First-principles data

| formula | case | theory | remark | nuclear quadrupole coupling constant C_Q of ¹⁷O [MHz] |
|---|---|---|---|---|
| amorphous InGaZnO4 | O atom (bonded to 2 In and 2 Zn; 3.12 Å from the defect) at interstitial H (charge -1; as H on metal; nearest metals In at 1.8 Å, Zn at 2.0 Å, Ga at 2.9 Å, Ga at 3.0 Å and Ga at 3.2 Å) | LAK on r2SCAN geometries | such values missed their lab check; a learned potential made the glass; usually not the lowest form at this charge; includes a lasting rearrangement of the glass | 1.25 |